crystal	space group	case	functional	result
SrCuSb	P6<sub>3</sub>/mmc	neutral vacancy on the Cu sublattice, cell size N<sub>atoms</sub> = 24	PBEsol	average outward displacement of the defect's nearest neighbors -0.022 Å; largest displacement of a host atom 0.036 Å
Hg2Zn3S5	-	(11-20) film, about 8 Å thick (on the ordered crystal's own axes), with Te for the outermost S	LDA	EA 4.08 eV
rutile GeO2	P42/mnm	Ti substituting for Ge, 1 in 8	PBEsol	substitution energy E<sub>sub</sub> -3.82 eV
Li<sub>2</sub>LuCl<sub>5</sub>	I4/m	-	LDA	calculated min. direct gap 4.647 eV